DFT results

reaction 2 WOF4(g) + 3 SiHCl3(g) + 3 H2(g) → W(s) + WO2F2(g) + 3 SiF2(g) + 9 HCl(g) / ωB97M(2) with measured sublimation enthalpies (remark: the same calculation in ωB97M-V missed its lab check) / ΔH_298K for the reaction: 6.84 eV
theta-Al$_2$O$_3$, $\mathrm{Si_{Al}}$–$\mathrm{Hf_{Al}}$ complex, charge 0, Cs symmetry, atom: the defect's Si, with 4 O as neighbours / DFT (r2SCAN) / Einstein wavenumber ν̃_E in the stiffest direction with the remaining atoms held fixed: 526 cm^-1 / ν̃_E (intermediate-stiffness axis, all other atoms fixed): 498 cm^-1 / lowest principal Einstein frequency of the atom with the rest of the lattice held fixed: 493 cm^-1